## hexagonal Na5Au10Ga16 (P6_3/m), (0001) surface
r2SCAN meta-GGA results
surface energy: 0.8 J/m2

## orthorhombic ScGe2 (Cmcm), (151) surface
DFT-LDA results
surface energy: 1.4 J/m2

## antifluorite Mg2Sn, (110) surface
r2SCAN meta-GGA results
surface energy: 0.7 J/m2

## B2 TiCo, (221) surface
r2SCAN meta-GGA results
surface energy: 2.6 J/m2

## hexagonal LuHgIn (P6_3mc), (0001) surface
r2SCAN meta-GGA results
surface energy: 1.1 J/m2

## orthorhombic BiMoO4 (Cmcm), (111) surface
r2SCAN meta-GGA results
surface energy: 0.8 J/m2

## tetragonal MnCo8 (I4/mmm), (100) surface
r2SCAN meta-GGA results
surface energy: 2.5 J/m2

## orthorhombic RhCuB (Fdd2), (111) surface
r2SCAN meta-GGA results
surface energy: 1.8 J/m2

## orthorhombic Al5As3Se3 (Pmm2), (121) surface
r2SCAN+rVV10 results
surface energy: 0.9 J/m2

## tetragonal MgHgZn2Se4 (I-42m), (001) surface
r2SCAN meta-GGA results
surface energy: 0.5 J/m2

## cubic VPt3 (Pm-3m), (221) surface
r2SCAN meta-GGA results
surface energy: 2.2 J/m2

## La2ZnIrO6 (P21/c), (100) surface
r2SCAN meta-GGA results
surface energy: 1.3 J/m2

## tetragonal Fe2NiB (I-4), (310) surface
r2SCAN meta-GGA results
surface energy: 2.6 J/m2

## monoclinic BaRh2Si9 (C2/c), (010) surface
r2SCAN meta-GGA results
remark: may be polar
surface energy: 1.2 J/m2

## Al2SiTe (Pna21), (110) surface
r2SCAN meta-GGA results
remark: may be polar
surface energy: 0.7 J/m2

## orthorhombic Sc4O (Cmce), (221) surface
DFT (PBEsol) results
surface energy: 1.2 J/m2